First-principles data

With r2SCAN+rVV10, we obtain for SmS2 (P21/c) (remark: 4f moments left out) a net moment of 0.00 μB per atom.
With DFT-PBEsol, we obtain for chalcopyrite GaCuSe2 a net moment of 0.00 μB per atom.
Calculations on CsU2Te6 (Immm) with DFT-PBE yield a net moment of 0.46 μB per atom.
With DFT-PBE, we obtain for CaLiSb (#129) a net moment of 0.00 μB per atom.
With DFT (r2SCAN), we obtain for CdLi2Ge (#129) a net moment of 0.00 μB per atom.
With DFT (r2SCAN), we obtain for LiSi2N3 (#169) a net moment of 0.00 μB per atom.
With DFT (r2SCAN), we obtain for Na4Te2CO3 (#187) a net moment of 0.00 μB per atom.
With DFT (r2SCAN), we obtain for ScZrAs4 (Pmn21) a net moment of 0.00 μB per atom.
With r2SCAN+rVV10, we obtain for Mn2Cs2O3N (#146) a net moment of 0.00 μB per atom.
Calculations on CrMnTlSe3 (#63) with DFT (r2SCAN) yield a net moment of 0.00 μB per atom.
Calculations on Ti5O7Cl6 (C2) with DFT (r2SCAN) yield a net moment of 0.00 μB per atom.
Calculations on Au2Lu5Na3O10 (#166) with DFT (r2SCAN) yield a net moment of 0.00 μB per atom.
With DFT (r2SCAN), we obtain for FeCs4S2I2 (#71) a net moment of 0.00 μB per atom.
With DFT (LDA), we obtain for Fe4Hf3Ge4 (#71) (remark: the magnetic order is undecided) a net moment of 0.00 μB per atom.
Calculations on Ni6Sc2B (#225) with DFT (r2SCAN) yield a net moment of 0.09 μB per atom.
Calculations on WKN2 (#122) with DFT (r2SCAN) yield a net moment of 0.00 μB per atom.
With r2SCAN+rVV10, we obtain for UNiF6 (#148) a net moment of 0.00 μB per atom.
With DFT (r2SCAN), we obtain for K2ZnPH (I4mm) a net moment of 0.00 μB per atom.
Calculations on TiCu3O4 (#12) with DFT (r2SCAN) yield a net moment of 0.00 μB per atom.
Calculations on corundum-type Mn2O3 (R-3c) with r2SCAN+U yield a net moment of 1.60 μB per atom.
Calculations on ZnS2O7 (P-1) with DFT (r2SCAN) yield a net moment of 0.00 μB per atom.
Calculations on CoFe2P (#82) with DFT (r2SCAN) yield a net moment of 1.51 μB per atom.
With r2SCANh, we obtain for K2LiScP2 (P-4m2) a net moment of 0.00 μB per atom.
Calculations on Mn2NaO3 (#12) with DFT (r2SCAN) yield a net moment of 0.00 μB per atom.
Calculations on MnTlO2 (#12) with r2SCAN+U+rVV10 yield a net moment of 0.00 μB per atom.
With r2SCAN+rVV10, we obtain for Al2Mg2Se5 (#5) a net moment of 0.00 μB per atom.
With r2SCAN+rVV10, we obtain for B1 RbCl a net moment of 0.00 μB per atom.
Calculations on Rb4Cu2Fe4O9 (P-1) with r2SCAN+rVV10 yield a net moment of 0.00 μB per atom.
Calculations on MoP2O8 (#5) with r2SCAN+U yield a net moment of 0.00 μB per atom.
With DFT (r2SCAN), we obtain for CuFe3Cr2S8 (Imm2) a net moment of 0.73 μB per atom.
Calculations on Sn2TlCsSe6 (#1) with r2SCAN+rVV10 yield a net moment of 0.00 μB per atom.
With DFT-PBE, we obtain for LaPt3Be2 (P6/mmm) a net moment of 0.00 μB per atom.